With harmonic transition-state theory on rev-vdW-DF2, we obtain for COH* → OH* + C* on Mo(111) (remark: this method missed its lab check on barriers) a decadic logarithm of the forward rate coefficient in s⁻¹ at 200 °C of 9.7, a decadic logarithm of the forward rate coefficient in s⁻¹ at 300 °C of 10.3, a decadic logarithm of the forward rate coefficient in s⁻¹ at 400 °C of 10.8 and a log10 of the reverse reaction rate per site in s⁻¹ at unit coverages and 300 °C of -0.7.
Calculations on decomposition of adsorbed CHCCHCHC to adsorbed CCHCHC and adsorbed CH on the Ru(101̄1) surface with harmonic transition-state theory on RPBE//rev-vdW-DF2 yield a decadic logarithm of the forward rate coefficient in s⁻¹ at 200 °C of 6.7, a decadic logarithm of the forward rate coefficient in s⁻¹ at 300 °C of 7.8, a decadic logarithm of the forward rate coefficient in s⁻¹ at 400 °C of 8.5 and a log10 of the reverse reaction rate per site in s⁻¹ at unit coverages and 300 °C of -0.9.